Calculations on the (010) surface of monoclinic Al2Si2O7 (P21/c, No. 14) (film 4.7 angstroms in thickness) with PBEsol yield a computed VBM–CBM gap of 3.85 eV.